Calculated properties

1. adsorbate-free W(110) against non-crystalline Si<sub>3</sub>N<sub>4</sub> with 4.3 NH<sub>2</sub> and 4.3 NH per square nanometre, initial uptake of bis(tert-butylimido)bis(dimethylamido)molybdenum after the inhibitor (dimethylamino)trimethylsilane (100 Pa; a full layer wherever it stays), at 10 Pa precursor: transition-state theory on r2SCAN+rVV10 (no better than guessing on published processes) (remark: this method missed its lab check on sticking probabilities; first steps on ideal surfaces, not a film's selectivity; one patch of a glass that a learned potential made; the slab has a lower form; this approach missed its lab check on selectivity; uptake on W(110) may be too low) lg of the substrate-to-substrate uptake rate ratio, W(110) divided by Si<sub>3</sub>N<sub>4</sub>, T = 150 °C -23.3, lg of the substrate-to-substrate uptake rate ratio, W(110) divided by Si<sub>3</sub>N<sub>4</sub>, T = 250 °C -19.2